Calculated properties

Q: What does TASK give for an O vacancy with added 2 Cl near the interface of amorphous Al2O3 on amorphous InGaZnO4 (0.2 Å into the amorphous InGaZnO4 from interface 1) (remark: one site in one model; shallow levels aren't counted)?
A: The q(EF = E_VBM), a-InGaZnO4 is 2 e and the stable charge state at the CBM of amorphous InGaZnO4 is 0.00 e.

Q: What does r2SCAN give for V_O with NH added, near the amorphous SiO2/amorphous InGaZnO4 interface (distance from interface 1 into the amorphous SiO2: 5.6 Å) (remark: one site in one model; shallow levels aren't counted)?
A: The q(EF = E_VBM), a-InGaZnO4 is 1 e and the stable charge state at the CBM of amorphous InGaZnO4 is 0.00 e.